InP, As incorporated on the In sublattice, neutral defects, 1 × 10²⁰ cm⁻³, 300 K, RTA by HSE06 (partly with r²SCAN force constants) + T-matrix and Boltzmann transport (remark: the same calculation in r2SCAN missed its lab check; from a small supercell, whose images affect the defect strongly) -> frequency at which the cumulative κL reaches 50% of its total 1.3 THz, phonon mean-free-path threshold below which 50% of heat conduction occurs 140 nm
ZnInGaO4 (space group R3m), As on In's site, ordered model, charge +2, no free-carrier scattering, 1e20 defects/cm³ by HSE06 (partly with r²SCAN force constants) + T-matrix and Boltzmann transport (remark: the same calculation in r2SCAN missed its lab check on dopants that give free carriers; the real, disordered material conducts heat much less well) -> mean phonon-defect scattering rate τ⁻¹ at 0.5 THz from the mass perturbation VM alone 0.0017 ns⁻¹, mean phonon-defect scattering rate τ⁻¹ at 1 THz from the mass perturbation VM alone 0.027 ns⁻¹, mean phonon-defect scattering rate τ⁻¹ at 1.5 THz from the mass perturbation VM alone 0.14 ns⁻¹, mean phonon-defect scattering rate τ⁻¹ at 2 THz from the mass perturbation VM alone 0.40 ns⁻¹, mean phonon-defect scattering rate τ⁻¹ at 3 THz from the mass perturbation VM alone 11 ns⁻¹, mean phonon-defect scattering rate τ⁻¹ at 4 THz from the mass perturbation VM alone 8.2 ns⁻¹
C (space group Fd-3m), Na on C's site, charge +1, 2 unpaired electrons by DFT (PBEsol) (remark: its small supercell probably lowers the symmetry; rough, as its spin state depends on the k-points) -> minimum sodium–carbon separation r_min 1.90 angstrom, Na–C distance (2nd to 4th nearest C atoms) 1.91 angstrom
gas-phase formation of TaHI4 and AlH2I from TaI5 and AlH3 via ligand exchange by PBE0-D3(BJ)//ωB97X-D3(BJ) (remark: not checked against measurements) -> ΔHr(T = 298 K) -54.4 kJ/mol
monoclinic HfO2 (space group P21/c), Li on Hf's site, charge -3, no free-carrier scattering, averaged over directions by HSE06 (partly with r²SCAN force constants) + T-matrix and Boltzmann transport (remark: the same calculation in r2SCAN missed its lab check on dopants that give free carriers; the defect's scattering is probably a little low; the host's anharmonic force constants fit less well than usual; rough, as an atom is too loosely held to be harmonic) -> lattice thermal conductivity at room temperature for a defect concentration of 1 × 10¹⁷ cm⁻³ 13.0 W/m-K, phononic thermal conductivity at room temperature with 1 × 10¹⁸ defects per cubic centimeter 13.0 W/m-K, κL at room temperature with 1 × 10¹⁹ defects/cm³ 12.4 W/m-K, κph (T = 300 K, N_def = 1 × 10²⁰ cm⁻³) 9.27 W/m-K, lattice thermal conductivity (LTC) with 1 × 10^21 defects/cm^3 at room temperature 4.25 W/m-K
Zr-doped tetragonal HfO2 (P42/nmc) with 75% of the cation sites substituted, σ = 0, single SQS configuration, Zr24Hf8O64 by DFT (PBEsol) (remark: not checked against measurements) -> tr(ε∞)/3 5.49
the gas-phase reaction GeEt4 → GeEt3 + Et by a collision-limit estimate on CCSD(T)//PBE0-D3(BJ) (remark: not checked against measurements) -> common logarithm of an upper bound on the high-pressure-limit rate constant in s⁻¹ at 200 °C -15.1, common logarithm of an upper bound on the high-pressure-limit rate constant in s⁻¹ at 300 °C -8.8, common logarithm of an upper bound on the high-pressure-limit rate constant in s⁻¹ at 400 °C -4.4
amorphous Al2O3 surface bearing 7.2 OH groups per nm², reaction O-H* + SiMe3(NMe2) → O-SiMe3* + HNMe2 (SiMe3(NMe2) = (dimethylamino)trimethylsilane), 1.11 nm² supercell, gas pressure 10 Pa by transition-state theory on rev-vdW-DF2//r²SCAN+rVV10 (remark: this method missed its lab check on sticking probabilities; a higher saddle may lie on the way; one patch of a glass that a learned potential made; the saddle may be that of another motion; the slab has a lower form) -> log10 of the net rate per site in s⁻¹ at 150 °C, for this reaction in the absence of competing ones -1.0, log10 of the net rate per site in s⁻¹ at 250 °C, for this reaction in the absence of competing ones -1.4, log10 of the net rate per site in s⁻¹ at 350 °C, for this reaction in the absence of competing ones -1.6, log10 of the net rate per site in s⁻¹ at 450 °C, for this reaction in the absence of competing ones -1.8
SiI2CH3* decomposition to CH3* + SiI2* on an Si-terminated PtSi(011) slab with axes labelled so that b < a < c by r²SCAN+rVV10//rev-vdW-DF2 (remark: not checked against measurements) -> reaction energy relative to isolated adsorbed species, without coadsorbate interactions -0.30 eV
reaction TaCp(CO)2* → TaCp(CO)* + CO* on Al-terminated Al3Ta(110) by rev-vdW-DF2 (remark: this method missed its lab check) -> forward activation barrier from the adsorbed reactant 0.55 eV
Cu2O(100) with 5.6 bridging OH per nm² (a model of copper's native oxide), reaction C6H6N* + H* → aniline at a full inhibitor layer of aniline (bound by aniline + OH* → C6H6N* + H2O; 4.2 per nm²), 1.43 nm² cell by transition-state theory on HSE06-D3(BJ)//r²SCAN+rVV10 (remark: r2SCAN+rVV10 missed its lab check on layers' densities and losses; a higher saddle may lie on the way; the loss may only thin the layer) -> log10 of the net rate per site in s⁻¹ at 150 °C, for this reaction in the absence of competing ones -29.0, log10 of the net rate per site in s⁻¹ at 250 °C, for this reaction in the absence of competing ones -19.9, log10 of the net rate per site in s⁻¹ at 350 °C, for this reaction in the absence of competing ones -13.8, log10 of the net rate per site in s⁻¹ at 450 °C, for this reaction in the absence of competing ones -9.3
WO2Br2 adsorbed on W(110) by r²SCAN+rVV10//rev-vdW-DF2 (remark: the same calculation in rev-vdW-DF2 missed its lab check; a bond is so stretched that an adsorbate may be little more than its pieces) -> E_ads (negative if bound) -5.34 eV, energy of formation from W(s), HBr(g), H2O(g) and H2(g) -5.98 eV
yttrium-doped TiO2 anatase with interstitial hydrogen (1 Y in place of Ti and 1 H_int in 8 formula units), most stable of the configurations tested, unstressed P1 structure, axes as in ideal anatase with a ≤ b, single-domain constant-strain values at 0 K by r²SCAN+rVV10 with PBEsol's Born charges and ε∞ (remark: this method missed its lab check; the cell is polar, so this may be a frozen ferroelectric's response) -> b-axis large-signal dielectric constant κ for a ±1 MV/cm field swing 72.0, polarization change ΔP along b under a field of 1 MV/cm applied in the stiffer sense 5.58 μC/cm2, stored energy density at 1 MV/cm along the b axis for the stiffer field polarity 2.41 J/cm³, b-axis polarisation at 1 MV/cm relative to zero field (softer sense) 6.99 μC/cm2, charged energy density for a b-axis field of 1 MV/cm with the dielectrically softer polarity 2.85 J/cm³
gaseous TaCl3Br, name: bromotrichlorotantalum by ωB97M-V//ωB97X-D3(BJ) -> tantalum 5d content of the orbital vacated by vertical electron removal 65 %, chlorine 3p content of the orbital vacated by vertical electron removal 19 %, bromine 4p content of the orbital vacated by vertical electron removal 8 %, portion of the vertically ionised orbital falling outside the shells occupied in the free atoms 6 %, RMS radius of the orbital vacated by vertical ionization 1.7 angstrom
gas-phase reaction Rh(CH2CHCHCH2)Cp → RhCp + CH2CHCHCH2 by a collision-limit estimate on PBE0-D3(BJ) with Lindemann falloff (remark: not checked against measurements; the products need a change of spin) -> log10(k_max / s⁻¹) at 300 °C in 100 Pa N2, with k_max an upper bound on the rate constant -9.2
amorphous indium gallium oxide with an atomic In:Ga ratio of 1:5, O atom (bonded to 1 In and 2 Ga; 2.70 Å from the defect) at interstitial H (charge -1; as H on metal; nearest metals Ga at 1.7 Å, Ga at 1.8 Å, Ga at 2.3 Å, Ga at 2.8 Å and In at 3.3 Å) by HSE06 on r²SCAN geometries (remark: such values missed their lab check; a learned potential made the glass; usually not the lowest form at this charge) -> NQCC C_Q for ¹⁷O 5.53 MHz